Calculated properties

Calculations on an ultrathin sheet of WSeTe with hybrid DFT (HSE06) yield an ionization energy of 5.14 eV. Calculations on an ultrathin sheet of indium(II) telluride (+1% uniaxial strain in its plane, at right angles to a shortest lattice vector) with DFT (PBE) yield an ionization energy of 5.40 eV. With DFT (r2SCAN), we obtain for an ultrathin sheet of ordered SnGePI₀.₅Br₀.₅ (-0.75% biaxial strain in its plane) (remark: doubtful) an ionization energy of 5.29 eV. With HSE06@PBE, we obtain for an ultrathin sheet of bismuth sulphide an ionization energy of 6.82 eV. Calculations on an ultrathin sheet of PbSnO₂ (+2% uniaxial strain in its plane, at right angles to a shortest lattice vector, other dimensions held) with DFT (LDA) yield an ionization energy of 5.01 eV. Calculations on an ultrathin sheet of Pt₃TeS₂Se₃ (+2% biaxial strain in its plane) with PBE0@PBE yield an ionization energy of 6.44 eV. With HSEsol, we obtain for an ultrathin sheet of SnSSe (remark: doubtful) an ionization energy of 6.87 eV. Calculations on an ultrathin sheet of HfSSe with DFT (PBEsol) yield an ionization energy of 5.67 eV. Calculations on an ultrathin sheet of VCrCl₆ (+0.5% uniaxial strain in its plane, at right angles to a shortest lattice vector) with DFT (PBE) yield an ionization energy of 6.05 eV. Calculations on an ultrathin sheet of In₂SbCl with DFT (r2SCAN) (remark: doubtful) yield an ionization energy of 5.14 eV. Calculations on a sheet of InScSTe2 (+2% biaxial strain in its plane) with DFT (PBEsol) (remark: doubtful) yield an ionization energy of 5.19 eV. With PBE+SOC, we obtain for a sheet of GaSe (-1.5% uniaxial strain in its plane, at right angles to a shortest lattice vector) an ionization energy of 5.82 eV.